Simulation summary

| Formula | Symmetry | experiment | Theory | Formation energy [eV atom⁻¹] |
|---|---|---|---|---|
| triclinic W<sub>7</sub>CeCa<sub>23</sub>PoO<sub>48</sub> | #2 | - | r2SCAN meta-GGA | -3.00 |
| Sc2Al2C3 | R-3m | - | r2SCAN meta-GGA | -0.60 |
| gamma-Ge<sub>3</sub>N<sub>4</sub> | #227 | Ge3N4 (phase not stated): formation enthalpy -61.9 kJ/mol (298 K) | r2SCANh | -0.06 |
| orthorhombic Ti<sub>9</sub>Bi<sub>4</sub>O<sub>18</sub> | #47 | - | r2SCAN meta-GGA | -2.83 |
| OsTeS | P213 | - | r2SCAN meta-GGA | -0.24 |
| orthorhombic AlNdCaO<sub>4</sub> | #62 | - | r2SCAN meta-GGA | -3.44 |
| tetragonal Co<sub>2</sub>ThC<sub>2</sub> | #139 | - | r2SCAN meta-GGA | -0.10 |
| Sc2GeSe | Cmcm | - | r2SCAN meta-GGA | -1.39 |